When the reaction SiF* + H* → HF* + Si* on Ni/Si-terminated NiSi(010) (axes b < a < c) is calculated with rev-vdW-DF2 (remark: not checked against measurements), the Δ$_r$E for separately adsorbed species is 1.84 eV.
When a P-on-Ga antisite defect in GaP (gallium(III) phosphide) (charge +2, Td symmetry, local vibrational mode: the only one found about its light atoms, 3-fold degenerate) is calculated with RPBE at r2SCAN's lattice (remark: further local modes may be missing; may lie within the host's longitudinal optical band), the harmonic vibrational frequency (64-site supercell, single k-point) is 419 cm^-1.
We ran ωB97X-D3(BJ) on gaseous CHBr2⁻ (singlet, anion of: dibromomethyl radical) and found that its Hirshfeld charge of the carbon atom is -0.35 e, its Hirshfeld charge of the hydrogen atom is -0.01 e and its Hirshfeld charge q(Br) per atom is -0.32 e.
We ran HSE06 hybrid DFT on C on Al's site next to interstitial H in alpha-Al2O3 [R-3c] (charge +1, spin 1/2, about C1 symmetry, nucleus: O with 1 C at 1.39 Å and 3 Al at 1.95 to 2.22 Å, 1.39 Å from the atom with the most spin) (remark: this charge is never the stable one) and found that its p-orbital spin population in the atom's PAW sphere is 0.044 electrons.
When an O atom (neighbours Ga at 1.83 Å (which has 4 O), In at 2.05 Å (5 O), In at 2.23 Å (6 O)) in a-InGaZnO$_4$ (cooling rate 3 K/ps) (pristine structure from quench run 5) is calculated with r2SCAN meta-GGA (remark: not checked against measurements; a learned potential made the glass), the O 1s binding energy shift in the initial-state approximation, relative to the O mean in the pristine film is -0.28 eV.
We ran HSE06 hybrid DFT on missing O atom with F added, near the boundary of amorphous Al$_2$O$_3$ on amorphous In$_3$GaZn$_2$O$_8$ (d$_{int}$ = 1.3 Å (in a-Al$_2$O$_3$, from interface #1)) (remark: one site in one model; a nearby site is lower; a lower state of another sort isn't counted; a lower structure may be missing; not checked against measurements) and found that its passivation reaction energy referenced to F$_2$ molecules, with the Fermi level at mid-gap of amorphous In$_3$GaZn$_2$O$_8$ (negative = exothermic) is -3.76 eV and its reaction energy of passivation by HF with release of 1/2 H$_2$, Fermi level at midgap of amorphous In$_3$GaZn$_2$O$_8$ (negative = exothermic) is -0.86 eV.
We ran r2SCAN meta-GGA on an ordered substitutional alloy with Sc occupying 1/4 of the Ga sites in GaN (gallium(III) nitride) [P6$_3$mc] (wurtzite, charge-neutral Ga$_3$ScN$_4$ supercell, space group P3m1, Sc occupying entire (0001) planes, uniaxial tension along [0001], other stress components relaxed) and found that its d$_{min}$(Sc–N) at peak stress (neighbor pairs of the unstrained lattice) is 2.04 Å, its longest Sc-N distance at maximum stress among pairs that are neighbours in the undeformed lattice is 2.51 Å, its d$_{min}$(Ga–N) at peak stress (neighbor pairs of the unstrained lattice) is 1.97 Å and its longest Ga-N distance at maximum stress among pairs that are neighbours in the undeformed lattice is 2.24 Å.
When an O atom (bonded to 2 Si at 1.63 to 1.64 Å with an angle of 142°; 3.2 Å from the defect's centre; 1.7 Å into the amorphous SiO2 from the interface) at a Si dangling bond (backed by three Si, a model of the Pb1 centre) (charge 0; spin moment 1 μB; 0.6 Å into the Si from the interface) in a stack of nitrided SiO$_2$/Si(001) is calculated with r2SCAN ΔSCF on HSE06 geometries (remark: atoms' shifts narrowly missed their lab check; one small model of the interface; the mean of any spin-split line), the O 1s binding energy shift relative to the average inside the defect-free amorphous SiO$_2$ is -0.55 eV.
When gaseous GaBr2⁻ (singlet, anion of: gallium dibromide) is calculated with ωB97X-D3(BJ), the harmonic wave number ν̃ of vibration 1 of 3 in order of increasing energy is 74 cm^-1, the harmonic wave number ν̃ of vibration 2 of 3 in order of increasing energy is 188 cm^-1 and the harmonic wave number ν̃ of vibration 3 of 3 in order of increasing energy is 210 cm^-1.
When a stack of α-In2Se3-type In2S3 (fourfold side up), α-In2Se3-type In2S3 (fourfold side down) and α-In2Se3-type In2S3 (fourfold side down) (bottom to top) in AcBbA BaAcB AbBcA stacking (sites labeled bottom to top, uppercase for anions and lowercase for cations) is calculated with HSE06 on r2SCAN+rVV10 geometries (remark: not checked against measurements; rough, as the gap is nearly or fully closed), the calculated E$_g$ is 0.12 eV.
We ran r2SCAN on r2SCAN+rVV10 geometries on the reaction B-N + H2 → B-H + H-N of one molecule with one B-N bond in a-BN (sp²) (3 typical bonds, averaged) (remark: the same calculation in r2SCAN+rVV10 missed its lab check on reaction energies; the glass is a bond-switching model; at some sites the attacked bond doesn't fully break) and found that its reaction energy relative to the gas-phase molecule and the pristine glass (negative = exothermic) is 0.55 eV.
We ran HSE06 hybrid DFT on wurtzite AlN with Ga on 12.5% of the cation sites and La on 12.5% of the cation sites (stress-free, one quasi-random Al36Ga6La6N48 cell) and found that its √(C$_{33}$^D/ρ) is 8.70 km/s.
When the reaction GeCl4(g) → GeCl3* + Cl* (dissociative adsorption; GeCl3 goes to the Ge atom and Cl to the Si atom) at the two atoms of one dimer (bare Si and bare Ge) on H-terminated Si(001)-(2×1) except at the reaction site (slab model with a 2.36 nm² lateral cell) is calculated with rev-vdW-DF2//r2SCAN+rVV10 (remark: r2SCAN+rVV10 missed its lab check on barriers), the activation barrier from the adsorbed state is 0.06 eV, the transition-state energy relative to the separated reactants is -0.37 eV, the reverse barrier height E$_b$,rev is 2.50 eV and the overall barrier height, largest energy difference between any state and a later, higher one is 0.06 eV.
When H bound to a monovacancy in cubic Ag (elemental silver) [Fm$\bar{3}$m] (equilibrium vacancies, 1 bar H$_2$, compound formation excluded) is calculated with r2SCAN meta-GGA (remark: not checked against measurements), the log₁₀ solubility of H (H/host atomic ratio) at 100 °C is -19.2, the log₁₀ solubility of H (H/host atomic ratio) at 400 °C is -11.6 and the log₁₀ solubility of H (H/host atomic ratio) at 800 °C is -8.0.
When the gas-phase reaction TaEt5 → TaHEt4 + C2H4 is calculated with transition-state theory on ωB97M-V (remark: not checked against measurements; the saddle lies below the separated products), the log10 of the high-pressure-limit rate constant in s⁻¹ at 200 °C is 2.1, the log10 of the high-pressure-limit rate constant in s⁻¹ at 300 °C is 3.9 and the log10 of the high-pressure-limit rate constant in s⁻¹ at 400 °C is 5.3.
We ran transition-state theory on rev-vdW-DF2//r2SCAN+rVV10 on the reaction CH3* + H* → CH4(g) (recombinative desorption) at two neighbouring atoms of a step's edge (Si-CH3 and Si-H) on otherwise H-covered Si(001)-(2×1) with SB steps (nonrebonded) (slab model with a 4.73 nm² lateral cell) (remark: r2SCAN+rVV10 missed its lab check on barriers; a spin crossing wasn't calculated; a state with two lone dangling bonds may have a lower, spin-polarized form) and found that its log10 of k in 1/s for the activated step at a temperature of 400 °C is -7.4, its log10 of k in 1/s for the activated step at a temperature of 600 °C is -2.7, its log10 of k in 1/s for the activated step at a temperature of 800 °C is 0.2 and its log10 of k in 1/s for the activated step at a temperature of 1000 °C is 2.3.